Calculated properties

low-density non-crystalline InGaZnO4 (mass density 5.53 g/cm³), Zn atom (bonded to 4 O at 1.94 to 2.07 Å), undefected host, quenched structure no. 6 by HSE06 on r²SCAN geometries (remark: such values missed their lab check; a learned potential made the glass) → quadrupole coupling C_Q of ⁶⁷Zn -22.9 MHz